Calculations on Cu₆Zn₅Al (Cmmm, no. 65) with HSE06 hybrid DFT yield a calculated energy band gap of 0.00 eV.

Calculations on a neutral P monovacancy (5-fold site) in Ca₂Pt₇CuP₃ (I-4m2, no. 119) (vs. pure elements, 26 atoms/cell) with r²SCAN+SOC (remark: doubtful: it includes the strain energy of another functional's geometry) yield a defect formation energy of 3.38 eV.

With DFT (PBEsol), we obtain for a (100)-oriented surface of RhGaO₄ (I4₁md, no. 109) (film 9.5 angstroms in thickness) an electronic density of states near the Fermi level (within about 0.2 eV) of 0.850 states/eV per atom.

Calculations on a (100)-oriented surface of Zr₂ZnN (Cmcm, no. 63) (film 8.1 angstroms in thickness) with PET-OMAD-S (machine-learned potential) yield a γ_surf of 2.14 J/m².

With MACE-MPA-0 (machine-learned potential), we obtain for Au substituting for Ru in Ba2RuIrGa6 (Fm-3m) (1 in 4) a substitution energy E_sub of 0.07 eV.

With DFT (PBEsol), we obtain for F on the O site (site 5 of 12) in RbHSeO₄ (P1, no. 1) (4.17% F doping) a total spin magnetic moment of the cell of 1 Bohr magnetons and a maximum atom-resolved spin moment of 0.229 Bohr magnetons.

With HSE06 hybrid DFT, we obtain for SrPb₃Ba₂B₂N₆ (I4mm, no. 107) an E_onset (α = 10 μm⁻¹) of 2.201 eV, an optical reflectance for 589 nm light of 29.73 %, a refractive index at 589 nm of 3.351, an absorption index k at 589 nm of 0.377, a refractive index at 193 nm of 1.477 and an absorption index k at 193 nm of 1.371.

With r2SCAN meta-GGA, we obtain for Hg on the In site in CoPdAu₂In (P3m1, no. 156) (1-in-6 replacement) an electronic density of states near the Fermi level (within about 0.4 eV) of 0.456 states/eV per atom, a total spin magnetic moment of the cell of 0.043 Bohr magnetons and a maximum atom-resolved spin moment of 2.147 Bohr magnetons.

With r²SCAN+D3(BJ)-ATM, we obtain for a (001)-oriented surface of Ti₂Nb₃N₅ (C2/m, no. 12) (film 9.7 angstroms in thickness) a work function Φ of 3.15 eV.

Calculations on Ge substituting for Sn in Cu3Sn2Bi (P63/mmc) (1 in 12) with PET-MAD-S 1.6 (machine-learned potential) yield a substitution energy E_sub of 0.42 eV.

With r²SCAN+rVV10, we obtain for Bi on the Hf site in HfZrO₄ (I4₁md, no. 109) (1-in-4 replacement) a total spin magnetic moment of the cell of 1 Bohr magnetons and a maximum atom-resolved spin moment of 0.158 Bohr magnetons.

With r²SCAN+SOC, we obtain for a (100)-oriented surface of Nb₅V (C2/m, no. 12) (film 14.5 angstroms in thickness) an electronic density of states near the Fermi level (within about 0.2 eV) of 1.179 states/eV per atom.